Simulation summary

Task: estimate the r2SCAN result for Co at the Σ9 (221)[1-10] symmetric tilt grain boundary in fcc Cu (most stable site, one solute atom per 0.77 nm²).
Answer: nearest Cu neighbour distance from the Co solute 2.45 Å, Bader partial charge of the Co impurity atom 0.20 e, local magnetic moment of the Co solute from Hirshfeld analysis 1.83 μ_B and V_Voronoi of the Co solute 11.4 Å³

Task: estimate the r2SCAN result for Co at the Cu(111)/B1-TaN(111) CSL interface (Ta termination) (most stable site, solute coverage 1 atom per 0.72 nm², 13:9 coincidence cell, 13.9° rotation, TaN strained -2.3% and -2.3%) (remark: an idealized interface, with no sites tried inside the TaN; the partner has distorted).
Answer: nearest Cu neighbour distance from the Co solute 2.40 Å, nearest Ta neighbour distance from the Co solute 2.57 Å, Bader partial charge of the Co impurity atom -0.16 e, local magnetic moment of the Co solute from Hirshfeld analysis 1.67 μ_B and V_Voronoi of the Co solute 12.5 Å³